Calculated properties

Within BLYP, GaAlBP3 (#44) is found to have a mean electron effective mass of 0.38 m_e.

Within r2SCAN-L, Rb3ClBr2 (#164) is found to have a mean electron effective mass of 0.41 m_e.

C4H12Cl2PtS2 (#14) (at a pressure of 1.5 GPa) was studied in HSE06+D3 (remark: doubtful), where its mean electron effective mass equals 1.48 m_e.

the beryllium arsenide BeAs2 (#15) (+1.6% biaxial (001) strain at constant perpendicular cell length) was studied in HSE06, where its mean electron effective mass equals 0.21 m_e.

C20H14N4 (P-1) was studied in vdW-DF2 (remark: doubtful), where its mean electron effective mass equals 3.10 m_e.

Within PBEsol, the cesium tantalum bromide CsTaBr6 (#12) is found to have a mean electron effective mass of 1.22 m_e.

Within r2SCAN+D3(BJ), C4H4O2 (#4) (at a pressure of 2 GPa) is found to have a mean electron effective mass of 1.59 m_e.

Ba2SrSn2O7 (I4/mmm) (at 5 GPa) was studied in MS-PBEl, where its mean electron effective mass equals 0.37 m_e.

Within PBEsol, rhombohedral Al4C3 (sheared by +1.12% between the [0001] and [11-20] axes) (remark: doubtful) is found to have a mean electron effective mass of 0.35 m_e.

Zn4SnGeO8 (#12) was studied in PBEsol, where its mean electron effective mass equals 0.22 m_e.

Within PBEsol, Ca3MgTe4O16 (C2) is found to have a mean electron effective mass of 0.43 m_e.

Within SCAN, the silver phosphide Ag3P11 (#8) (ε_biax = -4.5% in the (001) plane) is found to have a mean electron effective mass of 0.45 m_e.